Pd8Al17Si4 (space group #88) | r²SCAN | G: 44.5 GPa | Young's modulus: 119 GPa | ν: 0.34 | mass density: 5.32 g/cc | bulk modulus of elasticity: 122 GPa | elastic anisotropy index Aᵁ: 0.26
PtIn6Ge2O9 (space group #225) | r²SCAN | elastic stiffness constant C11: 192 GPa | elastic stiffness constant C12: 114 GPa | elastic stiffness constant C44: 72.2 GPa
Nd4B4O11F2 (space group #15) | r²SCAN | average Bader volume of Nd: 15.6 Å^3 | average Bader volume of B: 1.3 Å^3 | average Bader volume of O: 12.3 Å^3 | average Bader volume of F: 12.4 Å^3
RbGdMnS3 (space group #63) | r²SCAN+rVV10 | average Bader volume of Rb: 28.0 Å^3 | average Bader volume of Gd: 16.5 Å^3 | average Bader volume of Mn: 13.1 Å^3 | average Bader volume of S: 33.1 Å^3